r2SCAN+rVV10 run on pristine Cu(100), surface Cu atom (bonded to 8 Cu, and to Al of the adsorbate; level with the adsorbate-free surface's top heavy atom; one of 3 alike) beside the adsorbed product of the step AlMe3 → AlMe2* + Me*, surface coverage 0.99 nm⁻² (remark: the product may have lower forms) finished: min. Cu-Cu bond distance = 2.48 angstrom, upper end of the Cu–Cu bond-length range = 2.55 angstrom, interatomic distance of the Cu-Al bond (substrate to adsorbate) = 2.54 angstrom